With PBEsol, we obtain for a single tungsten atom on the (100) face of silver (remark: the same calculation in r2SCAN+rVV10 missed its lab check on barriers) a hopping diffusion barrier in the easiest direction of 0.803 eV and a barrier for exchange with a surface atom of 0.420 eV. With r2SCAN, we obtain for Hf on Al's site next to interstitial H in α-Al2O3 (space group R-3c) (net spin 0 μB at charge +2 and 1 μB at charge +1, in a metastable form at charge +2) (remark: one charge is never the lowest (negative U); the pair isn't bound at some charges; such values missed their lab check) a relaxation energy (charge +2, from the geometry of charge +1) of 4.16 eV and a relaxation energy (charge +1, from the geometry of charge +2) of 2.36 eV. Calculations on Si–Si bond cleavage by aqueous NH2O⁻ at the (111)-like Si(OH)-Si corner site of the H-terminated Si10 cage cluster (associative attack at 1 molar etchant, with 3 more water molecules included explicitly) with PBE0-D3(BJ)/SMD//B3LYP-D4 (remark: this method missed its lab check; no saddle was found, so a constrained structure stands in for it) yield a Gibbs energy of the second transition state relative to the separated reactants (Si-Si breaks, 25 °C) of 24.3 kJ/mol. Calculations on Sc-doped polar orthorhombic ZrO2 (Pca2₁) with Sc on 12.5% of cation sites and charge-compensating vacancies on 3.12% of O sites (biaxially strained (0%) (111) film, one Zr28Sc4O62 special quasi-random supercell, monodomain state, direction 1 the long axis and direction 3 the polar axis, with P measured from fluorite) with LDA (remark: not checked against measurements; the polar phase is strongly distorted) yield a piezoelectric constant e31 of 3.30 C/m², a piezoelectric constant e32 of -1.17 C/m², a piezoelectric constant e15 of 0.39 C/m² and a piezoelectric constant e24 of 1.20 C/m². Calculations on a Hf atom (bonded to 12 C) of intact adsorbed HfCp2Me2 on hydroxylated monoclinic HfO2(-111) surface (2.3 terminal OH/nm², 2.3 bridging OH/nm²) (areal coverage of 0.76 per square nanometer) with HSE06 ΔSCF on r2SCAN+rVV10 geometries (remark: its lab check passed, but had no case like this; its calibration, in a metal, may not carry over; less sure for a transition metal in a compound) yield a core-level Hf 4f7/2 binding energy (from the vacuum level of the adsorbate-free surface, calibrated to one measured line) of 20.85 eV. With optB88-vdW on rev-vdW-DF2 geometries, we obtain for an ordered monolayer of the thiol C6H5F9S (R-SH → RS* + H*, R = 1H,1H,2H,2H-perfluorohexyl, H* on a surface anion) on clean rutile SnO2 (110) surface (2.33 molecules per square nanometre, with 1 in the computational cell) (remark: this kind of calculation missed its lab check; sensitive to the slab's thickness; such changes were mostly too negative) a change in work function on coating (the step in the vacuum level, with no band bending) of -0.16 eV. Calculations on the band of the bend of GeH bonded to Ge and two Si (2 modes per cell) at the reacting site after the step Ge2H6(g) → Ge2H5* + H* (at the two atoms of one dimer (bare Ge and bare Ge)) on Si(001)-2×1 with adsorbed H on all spectator sites (computational cell 2.4 nm² in area) with PBEsol (remark: the product may have lower forms) yield a harmonic wavenumber (intensity-weighted mean) of 540 cm-1. Calculations on the gas-phase ligand exchange VOCl3 + AlH(CH3)2 → VH(O)Cl2 + Al(CH3)2Cl with CCSD(T)//ωB97X-D3(BJ) (remark: not checked against measurements) yield a reaction enthalpy at 298 K of -41.8 kJ/mol. With LAK on r2SCAN geometries, we obtain for a Ga atom (bonded to 4 O; to 5 O without the defect; 2.47 Å from the defect) at an O vacancy (charge +2; the missing O was bonded to 4 Ga; nearest metals Ga at 2.1 Å, Ga at 2.2 Å, Ga at 2.3 Å, Ga at 2.5 Å and Ga at 3.4 Å) in glassy Ga2O3 (remark: such values missed their lab check; a learned potential made the glass) a quadrupole coupling C_Q of ⁷¹Ga of -22.3 MHz. Calculations on the gas-phase protolysis MoOCl4 + CH3CH2OH → MoO(CH3CH2O)Cl3 + HCl with transition-state theory with Eckart tunneling on ωB97M-V//ωB97X-D3(BJ) (remark: this method missed its lab check on rates) yield a log10 of the rate constant in cm³ molecule⁻¹ s⁻¹ (100 °C, high-pressure limit) of -15.1, a log10 of the rate constant in cm³ molecule⁻¹ s⁻¹ (200 °C, high-pressure limit) of -15.0, a log10 of the rate constant in cm³ molecule⁻¹ s⁻¹ (300 °C, high-pressure limit) of -15.0 and a log10 of the rate constant in cm³ molecule⁻¹ s⁻¹ (400 °C, high-pressure limit) of -14.9. With PBEsol on HSE06 geometries, we obtain for iridium at the aluminum position (Ir_Al) in wurtzite aluminium nitride (charge +1, spin 1/2, about C1 symmetry, nucleus: N with 3 Al at 1.87 to 1.92 Å and 1 Ir at 1.97 Å, 1.97 Å from the atom with the most spin) an isotropic ¹⁴N hyperfine coupling a of 6.96 MHz, an axial ¹⁴N hyperfine coupling b (A∥ = a + 2b) of 5.96 MHz and a net spin on the atom (in its Voronoi cell) of 0.117 electrons. With harmonic transition-state theory on rev-vdW-DF2, we obtain for the surface reaction Ta(CH3)3Cl2(ad) → Ta(CH3)2Cl2(ad) + CH3(ad) on Al-terminated Al3Ta(110) after deposition of 17.2 Al atoms/nm² (slab area 1.4 × 10⁻¹⁴ cm² per cell) (remark: this method missed its lab check on clean surfaces' barriers; may be too fast, as any rise to the separated fragments isn't counted; DFT didn't follow the whole path) a log10 of the forward rate constant in s⁻¹ (200 °C) of 5.3, a log10 of the forward rate constant in s⁻¹ (300 °C) of 6.4, a log10 of the forward rate constant in s⁻¹ (400 °C) of 7.3 and a log10 of the reaction probability per collision from the gas (300 °C) of -6.8.